First-principles data

Pca2_1 ZrO₂ (011) slab in vacuum (8 cation layers), spontaneous polarization along c, positive termination gains 1 Cl⁻ and negative termination gains 1 H⁺, both per 38 Å² by HSE06 on r²SCAN+rVV10 geometries (remark: not checked against measurements; the bare film is only metastable; sensitive to the arrangement of H) -> change in ionisation energy from the bare film (from the bulk band edge, mean of both faces) 1.27 eV
a free-standing (100) film of 6 cation layers cut from polar orthorhombic (Pca21) Hf0.5Zr0.5O2, polar axis c, Hf and Zr in alternate planes, with 1 HCl taken up on each face per 26 Å² cell by r²SCAN+rVV10 (remark: not checked against measurements; the bare film is only metastable; sensitive to the arrangement of H) -> change in ionisation energy from the bare film (from the bulk band edge, mean of both faces) 0.57 eV
Pca2_1 HfO₂ (101) slab in vacuum (8 cation layers), polar axis [001], 3 added O (peroxo) per side per 36 Å² cell by one-shot HSE06 on r²SCAN+rVV10 orbitals and geometries (remark: not checked against measurements; the bare film is only metastable) -> change in ionisation energy from the bare film (from the bulk band edge, mean of both faces) 1.51 eV